* orthorhombic ordered Sn₀.₁₂₅Si₀.₃₇₅Ge₀.₅ [Pmm2], -1% biaxial strain parallel to (001): DFT-PBE calculated energy gap 0.18 eV
* Mg2TlAlCl8 [Cmmm]: DFT-PBEsol calculated energy gap 3.28 eV
* β-germanium nitride: DFT-PBE calculated energy gap 1.59 eV
* orthorhombic Zn₅S₃SeTe [C222]: PBE0 calculated energy gap 3.11 eV